DFT results

compound & system & method & remark & result \\
\hline
clean Cu(111) surface after addition of 9.1 Br/nm² & recoil ejection of Br from the surface, PKA: outermost Br with 1 Br–Cu bond to the surface, direction: outward normal, cell: 0.66 nm², temperature: 0 K & r²SCAN molecular dynamics & not checked against measurements & estimated outward kinetic energy of the ejected Br atom after a recoil of 2.922 eV 0.05 eV; estimated outward kinetic energy of the ejected Br atom after a recoil of 3.59 eV 0.90 eV \\
α-cristobalite SiO2(101) surface with 4.9 single silanol groups per nm² & Mg atom (bonded to 7 C, and to O of the surface) of intact adsorbed MgCp2, adsorbed at a surface density of 0.61 × 10¹⁴ per cm² & r²SCAN ΔSCF on r²SCAN+rVV10 geometries & not checked against measurements; partly dissociated, with a bond stretched by over 18% & core-level Mg 2p3/2 binding-energy shift (relative to Mg bonded to 10 C in gaseous MgCp2) -0.26 eV; initial-state part of the Mg 2p3/2 shift (relative to Mg bonded to 10 C in gaseous MgCp2) 0.43 eV; final-state (screening) part of the Mg 2p3/2 shift (relative to Mg bonded to 10 C in gaseous MgCp2) -0.69 eV \\